According to DFT (r2SCAN), the Ti-P pair (Ti on Ru's site and P on Ru's site) in Ru [P63/mmc] (96-site supercell, 3.75 Å apart, on lattice sites 3.79 Å apart, sharing 4 host neighbours) has a change in relaxation volume upon pair formation of 0.0 Å^3, a max. displacement of a matrix atom of 0.04 Å, a Bader charge on Ti of 1.43 e, a closest Ti-Ru contact of 2.64 Å, an off-center displacement of Ti of 0.02 Å and a Bader charge on P of -0.35 e.
According to DFT (r2SCAN), the substitutional-interstitial Mn-B pair (Mn on the Cu site) in cubic Cu [Fm-3m, #225] (cell with 108 lattice sites, defect–defect distance 2.06 Å, 4 bridging host atoms, B 5-fold coordinated to Cu) has a change in relaxation volume upon pair formation of -0.4 Å^3, a max. displacement of a matrix atom of 0.27 Å, a Bader charge on Mn of 0.71 e, a closest Mn-Cu contact of 2.50 Å, an off-center displacement of Mn of 0.12 Å and a Bader charge on B of -0.37 e.